First-principles data

## intermetallic CoNi5 (P4/mmm)
PET-OMat-S (machine-learned potential) results
C44: 130.0 GPa
Poisson's ratio (Hill): 0.295
longitudinal acoustic velocity (polycrystalline average): 6.014 km/s
polycrystalline transverse sound velocity: 3.242 km/s
Debye temperature from elastic constants: 487.9 K